Calculated properties

According to ωB97M-V//ωB97X-D3(BJ), gas-phase cleavage of the parent ion AlH2(NH3)⁺ into the fragment ion AlH(NH3)⁺ and atomic H (remark: not checked against measurements) has an energy change on dissociation at 0 K of 3.58 eV. According to ωB97M-V//ωB97X-D3(BJ), the gas-phase dissociation GeCl3(OSiMe3)⁺ → GeCl2(OSiMe3)⁺ + Cl (remark: not checked against measurements) has an energy change on dissociation at 0 K of 2.19 eV. At the ωB97M-V//ωB97X-D3(BJ) level, the gas-phase dissociation InMe2(PH3)⁻ (in loosely held pieces) → InMe(PH3)⁻ + CH3 (remark: not checked against measurements) shows an energy change on dissociation at 0 K of 2.32 eV. At the ωB97M-V//ωB97X-D3(BJ) level, the gas-phase dissociation AsMe2(SMe)⁻ → AsMe2⁻ + SMe (remark: not checked against measurements; the ion is at best metastable) shows an energy change on dissociation at 0 K of 1.73 eV. According to ωB97M-V//ωB97X-D3(BJ), the gas-phase dissociation CuCp(PF3)⁻ → Cu(PF3) + Cp⁻ (remark: not checked against measurements) has an energy change on dissociation at 0 K of 2.31 eV. According to ωB97M-V//ωB97X-D3(BJ), the gas-phase dissociation Si(nBu)F2⁻ → Si(nBu)F⁻ + F (remark: not checked against measurements) has an energy change on dissociation at 0 K of 6.43 eV. At the ωB97M-V//ωB97X-D3(BJ) level, the gas-phase dissociation Ru(cod)(CO)2⁻ → Ru(cod)(CO)⁻ + CO (cod: 1,5-cyclooctadiene) (remark: not checked against measurements) shows an energy change on dissociation at 0 K of 1.93 eV. According to ωB97M-V//ωB97X-D3(BJ), the gas-phase dissociation FeCp(SiH3)(CO)⁺ (rearranged) → FeCp(CO) + SiH3⁺ (remark: not checked against measurements; a ground state's spin is unsure) has an energy change on dissociation at 0 K of 3.16 eV. According to ωB97M-V//ωB97X-D3(BJ), the gas-phase dissociation AsH2(SMe)⁻ → AsH(SMe) + H⁻ (remark: not checked against measurements) has an energy change on dissociation at 0 K of 2.14 eV. According to ωB97M-V//ωB97X-D3(BJ), the gas-phase dissociation Ir(acac)(CO)2⁻ → Ir(CO)2 + acac⁻ (acac: acetylacetonato) (remark: not checked against measurements) has an energy change on dissociation at 0 K of 2.09 eV. At the ωB97M-V//ωB97X-D3(BJ) level, the gas-phase fragmentation of precursor ion [ZrF4(OH2)]⁻ (a loose complex) to product ion [ZrF3(OH2)]⁻ by neutral loss of F (remark: not checked against measurements) shows an energy change on dissociation at 0 K of 6.35 eV. At the ωB97M-V//ωB97X-D3(BJ) level, O atom loss from gas-phase FeO(OH)2⁻ to give Fe(OH)2⁻ (remark: not checked against measurements; unsure, as CCSD(T) disagrees; the double hybrid and the other functionals disagree) shows an energy change on dissociation at 0 K of 4.27 eV. At the ωB97M-V//ωB97X-D3(BJ) level, the W(N2)⁺ + CO dissociation channel of isolated W(CO)(N2)⁺ (remark: not checked against measurements) shows an energy change on dissociation at 0 K of 1.70 eV. According to ωB97M-V//ωB97X-D3(BJ), the dissociation of gaseous SOF3⁺ into SOF2 and F⁺ (remark: not checked against measurements) has an energy change on dissociation at 0 K of 9.67 eV. At the ωB97M-V//ωB97X-D3(BJ) level, the gas-phase dissociation GeH3(vinyl)⁺ → GeH2(vinyl)⁺ + H (remark: not checked against measurements) shows an energy change on dissociation at 0 K of 1.02 eV. According to ωB97M-V//ωB97X-D3(BJ), the gas-phase dissociation SiBr(OMe)3⁺ → SiBr(OMe)2⁺ + OCH3 (remark: not checked against measurements) has an energy change on dissociation at 0 K of 1.90 eV.